With LAK on r2SCAN geometries, we obtain for an O atom (bonded to 2 Ga and 1 Zn; 2.97 Å from the defect) at an O vacancy holding two H (charge 0; as two H on metals; the missing O was bonded to 2 In and 1 Ga; nearest metals Ga at 1.9 Å, In at 2.0 Å, In at 2.5 Å, Zn at 3.1 Å and Ga at 3.4 Å) in amorphous InGaZnO4 (cooled at 3 K/ps) (remark: such values missed their lab check; a learned potential made the glass) a quadrupole coupling C_Q of ¹⁷O of 4.65 MHz.